Simulation summary

According to r2SCAN+rVV10, a free-standing ZrO₂ slab (parent phase: antipolar orthorhombic Pbca, orientation: (010), cation layers: 6) (top and bottom surfaces each with 5 H₂O added per 51 Å², Miller indices of the 10.1 × 5.3 × 5.1 Å cell) (remark: not checked against measurements) has a change from the bulk in the spacing between cation layers 1 and 2 (counted from the surface, mean of both faces) of 0.6 %, a change from the bulk in the spacing between cation layers 2 and 3 (counted from the surface, mean of both faces) of 0.0 % and a change from the bulk in the spacing between cation layers 3 and 4 (counted from the surface, mean of both faces) of 0.0 %.
According to r2SCAN+rVV10, a free-standing (001) film of 4 cation layers cut from polar orthorhombic (Pca21) Hf0.5Zr0.5O2 (polar axis c, Hf and Zr in alternate planes, with 2 H2O taken up on each face per 26 Å² cell, faces named by its polarization as cut) (remark: not checked against measurements; the film left that phase as it relaxed, and what it became depends on the search) has a change from the bulk in the spacing between cation layers 1 and 2 (counted from the polarization's positive face) of 8.9 %, a change from the bulk in the spacing between cation layers 2 and 3 (counted from the polarization's positive face) of -6.4 % and a change from the bulk in the spacing between cation layers 3 and 4 (counted from the polarization's positive face) of 8.9 %.
According to r2SCAN+rVV10, a substrate-free HfO₂ film with a thickness of 6 cation layers, cut parallel to the (100) plane of the polar Pca21 crystal (polarization along c, NH₃ adsorbed on both sides, 1 per side per 25 Å² surface cell) (remark: not checked against measurements; sensitive to the arrangement of H) has a change from the bulk in the spacing between cation layers 1 and 2 (counted from the face with the higher vacuum level) of 0.1 %, a change from the bulk in the spacing between cation layers 2 and 3 (counted from the face with the higher vacuum level) of 0.5 %, a change from the bulk in the spacing between cation layers 3 and 4 (counted from the face with the higher vacuum level) of 0.4 %, a change from the bulk in the spacing between cation layers 4 and 5 (counted from the face with the higher vacuum level) of 0.7 % and a change from the bulk in the spacing between cation layers 5 and 6 (counted from the face with the higher vacuum level) of 1.3 %.
According to r2SCAN+rVV10, I41/amd TiO₂ (anatase) as a freestanding (100) slab 8 cation layers thick (2×1 in-plane cell, uptake of 2 NH₃ per face per 72 Å²) (remark: not checked against measurements) has a change from the bulk in the spacing between cation layers 1 and 2 (counted from the surface, mean of both faces) of -7.2 %, a change from the bulk in the spacing between cation layers 2 and 3 (counted from the surface, mean of both faces) of 6.8 %, a change from the bulk in the spacing between cation layers 3 and 4 (counted from the surface, mean of both faces) of -4.3 % and a change from the bulk in the spacing between cation layers 4 and 5 (counted from the surface, mean of both faces) of 4.3 %.